First-principles data

Compound, System, Theory, Remark, ¹⁷O NMR quadrupolar coupling parameter C_Q [MHz]
melt-quenched amorphous InGaZnO₄ (quench rate 270 K/ps), "O atom (bonded to 3 In and 1 Zn; 3.49 Å from the defect) at an O vacancy (charge 0; the missing O was bonded to 2 In and 2 Zn; nearest metals Zn at 1.5 Å, Zn at 1.9 Å, In at 1.9 Å, In at 2.4 Å and Ga at 3.5 Å)", LAK on r2SCAN geometries, such values missed their lab check; a learned potential made the glass, 2.99